DFT results

1. anticotunnite Mg₂Si, at 12 GPa: HSE06 calculated band gap 0.0 eV [experiment: Mg2Si (antifluorite, Fm-3m) at ambient pressure: band gap 0.77 eV (0 K, indirect)]
2. BeMg₆Te₇ [R3]: r²SCAN-L volume 31 Å³/atom
3. Ba2OsN2 [I4/mmm]: ωB97X calculated smallest direct gap 5.141 eV
4. Co₂B [I4/mcm], +1% uniaxial strain along [110]: PBEsol+DMFT largest lasting moment of a d shell in the paramagnet 0.436 μB, largest instantaneous moment of a d shell 1.487 μB, mass enhancement of the quasiparticles 1.741
5. ordered chalcopyrite ZnSnP₂: PBEsol+D3 volume 22 Å³/atom
6. Zr₂AuAl [I4/mmm]: PBEsol (remark: without LO-TO splitting) highest zone-center phonon 314 cm-1
7. LuNiPd3In [R3m]: PET-OMat-S (machine-learned potential) lowest optical phonon at the zone centre (negative if imaginary) -47.81 cm⁻¹
8. C6Br3F3 [C2/c]: SCAN+rVV10 (remark: doubtful: it includes the strain energy of another functional's geometry) formation energy -0.5 eV/atom
9. GeMn₃NiO₇ [P6₃]: PBE+U formation energy -1.8 eV/atom
10. PtSn₄S₈Se₂ [P3m1]: HSE06 (remark: doubtful: it includes the strain energy of another functional's geometry) formation energy -0.4 eV/atom
11. AgVI4 [C2]: HLE16 largest spin moment on one atom 2.596 μB
12. Cu2Sb-type MnAlGe, +0.5% uniaxial strain along [100]: TASK magnetic moment 1.0 μB/atom [experiment: unstrained MnAlGe (Cu2Sb type, P4/nmm): saturation moment per atom 0.567 μB]
13. Ba₂CuAg₃O₄ [C2/m]: r2SCAN shortest distance from Ba to its first shell of neighbours 2.552 Å, longest distance from Ba to its first shell of neighbours 2.967 Å
14. CdBi₂S₄ [R-3m]: r²SCAN+D3(BJ) volume 24 Å³/atom
15. Cs₂GeCl₂At₂ [I4/mmm]: PBEsol electron effective mass 0.26 m_e
16. NiSe₂ [P6₃/mmc]: OFR2 (remark: doubtful: it includes the strain energy of another functional's geometry) energy relative to the pyrite structure 132.4 meV/atom